We ran r²SCAN+rVV10 on MgCsCl3 (#194) (at 300 K) and found that its heat-carrier mean free path (median) is 6.3 nm, its thermal-conductivity-weighted median phonon group velocity is 2.5 km/s and its median relaxation time of heat-carrying phonons is 2.0 ps.
When holes in Ca2P2Se6 (#14) is calculated with r²SCAN + SOC, the thermoelectric power at 300 K and a carrier density of 1e+18 cm⁻³ is 680 μV K⁻¹, the thermoelectric power at 300 K and a carrier density of 1e+19 cm⁻³ is 482 μV K⁻¹, the thermoelectric power at 300 K and a carrier density of 1e+20 cm⁻³ is 287 μV K⁻¹ and the thermoelectric power at 300 K and a carrier density of 1e+21 cm⁻³ is 110 μV K⁻¹.
We ran r²SCAN on Y(CH3ON)2(HCO2)3 (#5) and found that its mean N on-site force constant is 902 N/m, its mean H on-site force constant is 239 N/m, its mean Y on-site force constant is 228 N/m, its mean C on-site force constant is 940 N/m and its mean O on-site force constant is 427 N/m.
We ran r²SCAN on Tm2S3 (Ia-3) (remark: without LO-TO splitting) and found that its maximum zone-center phonon frequency (no LO-TO splitting) is 339 cm^-1.
We ran HSE06 + SOC on holes in BeTl2F4 (#62) (remark: The holes are so heavy that they may hop rather than move in bands, which the calculation assumes) and found that its thermoelectric power at 900 K and a carrier density of 1e+18 cm⁻³ is 838 μV K⁻¹, its thermoelectric power at 900 K and a carrier density of 1e+19 cm⁻³ is 640 μV K⁻¹, its thermoelectric power at 900 K and a carrier density of 1e+20 cm⁻³ is 442 μV K⁻¹ and its thermoelectric power at 900 K and a carrier density of 1e+21 cm⁻³ is 243 μV K⁻¹.
When conduction-band electrons in LiK3P2O7 (#20) is calculated with HSE06 + SOC, the (S²σ/τ)_max at T = 300 K is 3.0 ×10¹⁰ W/(m K² s), the (S²σ/τ)_max at T = 600 K is 8.6 ×10¹⁰ W/(m K² s) and the (S²σ/τ)_max at T = 900 K is 15 ×10¹⁰ W/(m K² s).
When Al3GaSb4 (#215) is calculated with r²SCAN (remark: signs depend on the cell's orientation), the d14 (SHG) is 108 pm/V.
When In2NiY (#63) is calculated with r²SCAN, the single-axis rms displacement u_rms (Y, 0 K) is 0.041 Å, the single-axis rms displacement u_rms (Ni, 0 K) is 0.045 Å and the single-axis rms displacement u_rms (In, 0 K) is 0.038 Å.